With DFT-r2SCAN, we obtain for Sr₂Ca₃Au₄ in P2₁/c, monoclinic a (ρλ)_max (worst transport axis) of 34.6 ×10⁻¹⁶ Ω m². Calculations on PtV₂S₆ in C2/m, monoclinic with r2SCAN+rVV10 yield a mean Bader charge on platinum atoms of 0.54 e, a mean Bader charge on vanadium atoms of 1.57 e and a mean Bader charge on sulfur atoms of -0.61 e. With r2SCAN+rVV10 shifted to the HSE06 gap, we obtain for C₁₃H₁₂Cl₂N₄OPb in P-1, triclinic a n_∞ of 1.91, a high-frequency dielectric constant of 3.63, a refractive index n (λ = 589 nm) of 1.99, an optical anisotropy Δn in the long-wavelength limit of 0.437, a Δn(589 nm) of 0.538 and an Abbe no. of 13. Calculations on Pd7BiSb2 in I4/mmm with DFT-r2SCAN yield an unscreened plasma frequency of 3.94 eV, a Fermi-surface rms average of v_F of 4.27 ×10⁵ m/s, a ρ_0 × λ of 16.1 ×10⁻¹⁶ Ω m², a smallest principal plasma frequency of 3.21 eV, a largest intraband plasma frequency of 4.26 eV and a figure of merit ρλ along the optimal transport axis of 13.6 ×10⁻¹⁶ Ω m². With DFT-r2SCAN, we obtain for Mg(HSeO3)2 in P21/c a stiffness matrix element C46 of 0.8 GPa. Calculations on BiIn2AlSe6 in C2/c with r2SCAN+rVV10 yield an effective mass of electrons of 0.44 m_e. With r2SCAN+rVV10, we obtain for K₃Sr₂NpS₆ in C2/m, monoclinic a net spin moment of 0.00 Bohr magnetons per atom. With DFT-r2SCAN, we obtain for Y₂MgCu₂ in P4/mbm, tetragonal an imaginary dielectric function ε_2 (interband only) at 0.5 eV of 81, an imaginary dielectric function ε_2 (interband only) at 0.75 eV of 50, an imaginary dielectric function ε_2 (interband only) at 1 eV of 35, an imaginary dielectric function ε_2 (interband only) at 1.25 eV of 25, an imaginary dielectric function ε_2 (interband only) at 1.5 eV of 15 and an imaginary dielectric function ε_2 (interband only) at 2 eV of 12.